DFT results

- monoclinic Al5Zn2 in C2/m: r2SCAN min. Al–1NN distance 2.782 Å, maximum first-shell bond length around aluminum 2.843 Å
- η2-CuAl: r2SCAN min. Al–1NN distance 2.380 Å, maximum first-shell bond length around aluminum 3.052 Å
- monoclinic AlGa2InP4 in Pm: PBE min. Al–1NN distance 2.361 Å, maximum first-shell bond length around aluminum 2.431 Å
- monoclinic AlGa6As6Sb in Cm: PBEsol min. Al–1NN distance 2.451 Å, maximum first-shell bond length around aluminum 2.604 Å